Calculated properties

| crystal | space group | case | functional | remark | result |
|---|---|---|---|---|---|
| Rh8Cu | I4/mmm | - | HSE06 hybrid DFT | doubtful: it includes the strain energy of another functional's geometry | formation energy per atom 0.07 eV/atom |
| Zr4N3 | I4/mmm | neutral O in an interstitial position, simulation box of 35 atoms | r2SCAN meta-GGA | - | near-Fermi-level density of states (DOS, window half-width ≈ 0.4 eV) 0.417 states/eV per atom |
| Sc4ZrZn (110) surface | P4/mmm | 4.5 Å thick | r²SCAN+D3(BJ)-ATM | - | WF 3.17 eV |
| Sr4RuFe3O12 | P4/mmm | neutral O self-interstitial, simulation box of 40 atoms | DFT (PBEsol) | doubtful | largest atomic spin magnetic moment 2.944 μ_B |
| V3Cr2Al2 | R-3m | - | DFT (PBEsol) | - | near-Fermi-level density of states (DOS, window half-width ≈ 0.4 eV) 0.982 states/eV per atom; spin polarization near the Fermi level 6.93 %; largest atomic spin magnetic moment 1.052 μ_B |
| CaCu2Al2 (100) surface | P4/nmm | 4.1 Å thick | DFT-LDA | - | theoretical band-gap energy 0.00 eV |
| TiTa2 | I4/mmm | (110) surface, 11.6 Å film | HSE06 hybrid DFT | doubtful: it includes the strain energy of another functional's geometry | specific surface energy 2.32 J/m^2 |
| TaNb3B4 | Pm-3m | - | PET-OMat-S (machine-learned potential) | - | bulk elastic modulus 228 GPa |
| Ti2MoNi (110) surface | P4/mmm | 4.4 Å thick | HSE06 hybrid DFT | doubtful: it includes the strain energy of another functional's geometry | specific surface energy 2.23 J/m^2 |
| CuTa2O6 | Immm | W atom occupying a Ta lattice site, substituted fraction x = 1/8 | EV93 | - | net magnetic moment of the simulation cell (spin only) 3 μ_B; largest atomic spin magnetic moment 0.504 μ_B |
| YAuBi2 | - | (101) film, about 8 Å thick ({112} on the underlying tetragonal axes), with Sb for the outermost Bi | r2SCAN meta-GGA | - | near-Fermi-level density of states (DOS, window half-width ≈ 0.2 eV) 0.473 states/eV per atom |
| ScCuIn (11-20) surface | P6_3/mmc | 4.5 Å thick | BEEF-vdW | doubtful: it includes the strain energy of another functional's geometry | specific surface energy 1.11 J/m^2 |
| HfTi3C2 | P63/mmc | - | MGGAC | - | near-Fermi-level density of states (DOS, window half-width ≈ 0.4 eV) 0.542 states/eV per atom |
| YbNi2Si2 | I4/mmm | neutral Si-site vacancy, simulation box of 25 atoms | DFT (PBEsol) | doubtful: the average over energy may be far from the value at the Fermi level itself, and can even change the other way | near-Fermi-level density of states (DOS, window half-width ≈ 0.4 eV) 2.643 states/eV per atom |
| Zr6Al2GaN3 | C2/m | - | r2SCAN meta-GGA | - | mean bond length at the Ga site for 12-fold coordination 3.102 Å; mean bond length at the Al site for 12-fold coordination 3.104 Å |
| CsRbNb2N4 | F-43m | - | DFT (PBEsol) | - | formation energy per atom -0.87 eV/atom |